Computed values

Within PBEsol, γ-TiAl [P4/mmm] (at 6 GPa) is found to have a c13 of 114.7 GPa, a c33 of 195.8 GPa, a c44 of 136.8 GPa, a Hill-averaged Poisson ratio of 0.273, a vL (polycrystal) of 7.705 km s⁻¹ and a transverse wave speed cT in a polycrystalline solid of 4.306 km s⁻¹. As measured, TiAl (γ, P4/mmm) at ambient pressure has a Poisson's ratio of 0.238.